Q: What does harmonic transition-state theory on r2SCAN+rVV10//rev-vdW-DF2 give for scission of surface-bound Al(CH3)Cl into surface-bound AlCl and CH3 on Mo(110) (remark: the same calculation in rev-vdW-DF2 missed its lab check on barriers)?
A: The base-10 logarithm of the per-site reverse rate constant in s⁻¹ at 300 °C and unit coverages is 3.4.

Q: What does harmonic transition-state theory on optB88-vdW//rev-vdW-DF2 give for *O3 → *O2 + *O over Rh(111) (remark: the same calculation in rev-vdW-DF2 missed its lab check on barriers; it probably has a faster way to split; no saddle, as the path falls straight to the products; a reactant or product has no intact minimum)?
A: The base-10 logarithm of the per-site reverse rate constant in s⁻¹ at 300 °C and unit coverages is -8.4.

Q: What does harmonic transition-state theory on rev-vdW-DF2 give for Zn(C2H5)_ads + RuOF4_ads → Zn(C2H5)F_ads + RuOF3_ads over Ru(0001) (remark: this method missed its lab check on barriers)?
A: The base-10 logarithm of the per-site reverse rate constant in s⁻¹ at 300 °C and unit coverages is 8.4.

Task: estimate the harmonic transition-state theory on RPBE//rev-vdW-DF2 result for the transfer of one C atom from CCHC* to the Si/Ti-terminated C54-TiSi2(131) surface (axes a < b < c) to give CHC* and C* (remark: the surface itself rearranges; the barrier may be too low, as DFT didn't follow the whole path).
Answer: base-10 logarithm of the per-site reverse rate constant in s⁻¹ at 300 °C and unit coverages 5.7

Task: estimate the harmonic transition-state theory on RPBE//rev-vdW-DF2 result for the reaction cyclo[CCHCHCHCH]* → CHCHCHCHC* on Si-terminated tetragonal MoSi2(112) (remark: the surface itself rearranges; the barrier may be too low, as DFT didn't follow the whole path).
Answer: log10 of the reverse rate constant in s⁻¹ at 300 °C 5.6

Task: estimate the harmonic transition-state theory on optB88-vdW//rev-vdW-DF2 result for the splitting of Ta(CH2)(CH3)2Cl2* into Ta(CH3)2Cl2* and CH2* on the TaSi2(10-12) surface with silicon as the outermost layer (remark: the same calculation in rev-vdW-DF2 missed its lab check on barriers; the surface itself rearranges; the barrier may be far too high, as the path may not begin at the reactant's lowest pose).
Answer: base-10 logarithm of the per-site reverse rate constant in s⁻¹ at 300 °C and unit coverages 2.7

Q: What does harmonic transition-state theory on r2SCAN+rVV10//rev-vdW-DF2 give for the Ru(PF3)* → Ru* + PF3* step on aluminum-terminated RuAl(100) (remark: the same calculation in rev-vdW-DF2 missed its lab check on barriers; an adsorbate has partly split)?
A: The base-10 logarithm of the per-site reverse rate constant in s⁻¹ at 300 °C and unit coverages is 2.3.